DFT results

r²SCAN predicts that LiYbP4O12 (C2/c) has a principal EFG component V_zz at the Li site of -0.179 ×10²¹ V/m², an EFG asymmetry parameter η at the Li site of 0.33, a magnitude of the Li quadrupole coupling constant of 0.173 MHz and a highest nuclear quadrupole resonance frequency of lithium of 0.088 MHz. r²SCAN predicts that BaRhPdSn2 (I-4m2) has a principal EFG component V_zz at the Pd site of 3.25 ×10²¹ V/m², an EFG asymmetry parameter η at the Pd site of 0.00, a magnitude of the Pd quadrupole coupling constant of 51.9 MHz, a highest nuclear quadrupole resonance frequency of palladium of 15.6 MHz, a principal EFG component V_zz at the Sn site of 11.4 ×10²¹ V/m² and an EFG asymmetry parameter η at the Sn site of 0.64. r2SCAN+rVV10 gives Cu2TiSe3 (P21/m) a principal EFG component V_zz at the Ti site of -1.79 ×10²¹ V/m², an EFG asymmetry parameter η at the Ti site of 0.71, a magnitude of the Ti quadrupole coupling constant of 10.7 MHz and a highest nuclear quadrupole resonance frequency of titanium of 2.17 MHz. r2SCAN+U+rVV10 predicts that monoclinic Cu(HSeO₃)₂·2H₂O (P2₁/c, monoclinic) has a principal EFG component V_zz at the Cu site of -17.7 ×10²¹ V/m², an EFG asymmetry parameter η at the Cu site of 0.12, a magnitude of the Cu quadrupole coupling constant of 94.2 MHz, a highest nuclear quadrupole resonance frequency of copper of 47.2 MHz, a principal EFG component V_zz at the Se site of -35.9 ×10²¹ V/m² and an EFG asymmetry parameter η at the Se site of 0.30.